allabogdanite (Fe2P) (Pnma): theory against experiment

### Density
| source | value | notes |
|---|---|---|
| DFT (r2SCAN) | 7.12 g/cm³ | calculated |
| DFT (PBE) | 7.29 g/cm³ | calculated |
| expt. | 6.86 g/cm³ | allabogdanite |